Computed values

Compound  Symmetry  System  Theory  Result
tetragonal Cu4NH  No. 111  neutral V_H, in-plane strain: +1.2% biaxial, plane: (001), cell size: 24 atoms, μi = μi(pure element)  PBEsol  formation energy 0.19 eV
orthorhombic rhodium germanide  No. 62  (001)-oriented surface, thickness t = 12.9 Å  PBEsol  mean distance to the nearest neighbour 2.446 Å; distance between the film's outermost nuclei 11.75 Å; shortest distance between two atoms 2.424 Å